Computed values

r2SCAN on r2SCAN+rVV10 geometries run on (101) surface of α-cristobalite SiO2 with a single-silanol density of 4.9 nm⁻², F atom (in C2H5F4W; bonded to W) of the adsorbed product of the step O-WF5* + BEt3 → O-WEtF4* + BEt2F (earlier: WF6 binds at O-H and loses F as HF), surface coverage 0.61 nm⁻² (remark: the product may have lower forms) finished: Bader charge on F in the ground state = -0.59 e
r2SCAN+rVV10//rev-vdW-DF2 run on AlH(CH3) on the mixed aluminum/rhodium-terminated RhAl (110) surface (remark: the same calculation in rev-vdW-DF2 missed its lab check; a bond is so stretched that an adsorbate may be little more than its pieces) finished: ΔEf vs. Al(s) and CH4(g) = -1.55 eV
r2SCAN with semicore states run on non-crystalline Ga-Zn oxide of metal composition Ga:Zn = 5:1, O atom (bonded to 3 Ga at 1.80 to 1.97 Å), sample 1, generated by quenching, no defect introduced (remark: such values missed their lab check; a learned potential made the glass) finished: oxygen-17 quadrupolar coupling C_Q = 3.24 MHz
r2SCAN ΔSCF on r2SCAN+rVV10 geometries run on bare Si(100) in the p(2×2) buckled-dimer reconstruction, N atom (in C3H8N; bonded to 2 C, and to Si of the surface) of the adsorbed product of the step Hf(NEtMe)4 → Hf(NEtMe)3* + NEtMe*, surface coverage 0.85 nm⁻² (remark: not checked against measurements; the product may have lower forms) finished: N 1s binding energy shift vs. N bound to 2 C and Hf in gaseous TEMAH = 0.26 eV, initial-state contribution to the N 1s core-level shift relative to N bonded to 2 C and Hf in gas-phase Hf(NEtMe)4 = 1.62 eV, N 1s BE shift due to core-hole screening, relative to N coordinated by 2 C and Hf in gas-phase TEMAH = -1.36 eV
rev-vdW-DF2 run on AlN(10-10) passivated with one NH2 group on every outermost Al and one H atom on every outermost N, band of the antisymmetric Al-N stretch of NH bonded to three Al (mixed with the skeletal bend at NH bonded to three Al; one mode per cell) at the reacting site after the step N-H* + HfCl4 → N-HfCl3* + HCl, cell area 0.9 nm² (remark: not checked against measurements; the product may have lower forms; less sure, as it couples to atoms that were held) finished: IR band intensity per simulation cell (electric field along the surface normal) = 0.3 km/mol
PBEsol on r2SCAN geometries run on Au at an W site in a-W2N, sample mean, one value per site (remark: not checked against measurements; a learned potential made the glass; sites were chosen for an easy hop of the host's atom) finished: binding energy with an adjacent tungsten vacancy, positive when binding is favorable = 0.11 eV
optB88-vdW//rev-vdW-DF2 run on reaction Mo(Cp)* + O* → Mo* + cyclo[CH(O)CHCHCHCH]* on Mo(111) (remark: this method puts whole depositions too far uphill) finished: ΔE of reaction with adsorbates at infinite separation = 1.92 eV
r2SCAN on r2SCAN+rVV10 geometries run on free-standing HfO2 slab (parent phase: monoclinic P21/c, orientation: (-111), cation layers: 6), bare, doped with 2 N for O and 1 O vacancy per 44 Å² cell, dopants in the second cation layer (remark: the same calculation in r2SCAN+rVV10 missed its lab check) finished: dopant E_seg vs. mid-film position (favorable if negative) = -0.151 eV per N
vdW-DF2 run on 2,2,6,6-tetramethyl-3,5-heptanedione (enol) adsorbed on bare Ru(0001), 0.63 intact molecules per nm² (remark: the same calculation in r2SCAN+rVV10 missed its lab check) finished: electronic adsorption energy ΔE_ads, exothermic negative = -0.65 eV
CCSD(T)//PBE0-D3(BJ) run on gas-phase reaction BCl3(OH2) → BCl3 + H2O finished: BDE_298 = 20.9 kJ mol⁻¹
PBE0-D3(BJ)//ωB97X-D3(BJ) run on gas-phase ion-pair formation e⁻ + HNsBu2 → CH3CH2CHNHCH(CH3)CH2CH3⁺ + CH3⁻ + e⁻, parent molecule: di-sec-butylamine (remark: not checked against measurements) finished: thermochemical threshold Eth(0 K) = 8.34 eV
r²SCAN run on Zr5AgIn3 (space group P63/mcm), r2SCAN structure finished: average Fermi velocity = 2.96 ×10⁵ m/s